Calculated properties

cadmium tin oxide (CdSnO3) [R-3c], under biaxial strain of +2% in the (0001) plane, other dimensions fixed by DFT (r2SCAN) => mean nearest-neighbor separation 2.123 Å, min. Sn–1NN distance 2.096 Å, longest Sn bond length in the first coordination shell 2.096 Å
Ca2LiAuIn4 intermetallic [Amm2] by DFT (r2SCAN) => electronic density of states near the Fermi level (within about 0.2 eV) 0.321 states/eV per atom
indium gallium sulfide (InGaS3) [P61] by WC => hole effective mass m_h* harmonically averaged over directions 6.636 m_0
rubidium silver lanthanum chloride (Rb2AgLaCl6) [Fm-3m], (110)-plane biaxial strain: -1.5% by DFT (r2SCAN) => volume per atom 32.0 Å3/atom
Ti2SiPTe2 [P-4m2] by r2SCAN+rVV10 => unit-cell edge length a 3.518 Å, c 9.791 Å, ρ_calc 5.617 g cm⁻³, mean nearest-neighbor separation 2.642 Å
Pt8Ni intermetallic [I4/mmm] by DFT (PBEsol) => formation enthalpy -0.02 eV atom⁻¹
W3NbS4Te4 [Pm] by r2SCAN+D3(BJ) => mean distance between the niobium site and the 6 closest atoms 2.611 Å
NaAu3ZrTe4 [P-42m], -2.4% biaxial strain in the (100) plane by mTASK => hole effective mass m_h* harmonically averaged over directions 0.541 m_0